| Crystal | Case | Functional | Remark | Result |
|---|---|---|---|---|
| near-interface Ge dangling bond with three O back-bonds at GeO2/Ge(110) | 2.0 Å into the amorphous GeO2 from interface 2, total charge 0, reaction: Ge• + H2 → Ge-H + H | r2SCAN+rVV10 | one path at one site in one model; an end point may not be fully relaxed; not checked against measurements | energy of the initial state with respect to the neutral dangling bond plus free H2 -0.14 eV; relative energy of the transition state (zero: separated neutral dangling bond and H2 gas molecule) 1.07 eV; reaction energy from isolated reactants to isolated products 1.23 eV |
| HfO2 on SiO2 on Si(110) | Si dangling bond (backed by three Si, a centre of the Pb family) near the interface, 0.6 Å into the Si from interface 4, the lower (110) face of Si against SiO2, total charge 0, reaction: Si• + H2 → Si-H + H | LC-ωPBE | one path at one site in one model; the released atom ends up bonded, not free; the same calculation in HSE06 missed its lab check | energy of the initial state with respect to the neutral dangling bond plus free H2 0.07 eV; relative energy of the transition state (zero: separated neutral dangling bond and H2 gas molecule) 1.35 eV; final-state energy on the reaction path, measured from the unreacted neutral dangling bond and isolated H2 -0.05 eV |